Calculated properties

Al₂Mo₃ (P4/mbm, #127) / r2SCAN+rVV10 / theoretical band-gap energy: 0.0 eV
Au₈Sr₂CaBa (C2/m, #12) / AM05 / theoretical band-gap energy: 0.0 eV
AlAuNb (P6̄m2, #187) / HSE06 / theoretical band-gap energy: 0.0 eV
PtZrSSe₃ (Pm, #6) / HSE12s / theoretical band-gap energy: 0.7 eV
Cu₂Au₃ (Immm, #71) / HSE12 / theoretical band-gap energy: 0.0 eV
InAu₄Ni (P4/mmm, #123), with the lattice vectors of NiAu₄Ag / GGA-PBEsol / theoretical band-gap energy: 0.0 eV
CoB (Cmcm) / HSE06 / theoretical band-gap energy: 0.0 eV [measured: CoB (Pnma): band gap 0 eV (a metal, no gap)]
CdBeSe₂ (Cm, #8), at 1.5 GPa / r2SCAN+D3(BJ)-ATM / theoretical band-gap energy: 2.1 eV
rock-salt magnesium selenide (Fm3̄m, #225) / LDA / theoretical band-gap energy: 1.6 eV [measured: MgSe (zincblende, F-43m): band gap 4.0 eV]
2H-tin disulfide, under uniaxial strain of +1.6% in the [112̄0] direction / HSE06+D3(BJ) / theoretical band-gap energy: 2.2 eV [measured: unstrained SnS2 (CdI2 type, P-3m1): band gap 2.22 eV (single crystal, 300 K, indirect, allowed transitions, optical absorption)]
Fe₂YP₂ (I4/mmm, #139) / HSE06 / theoretical band-gap energy: 0.0 eV
silver nitrate (AgNO₃) (R3̄c, #167) / LDA / theoretical band-gap energy: 1.4 eV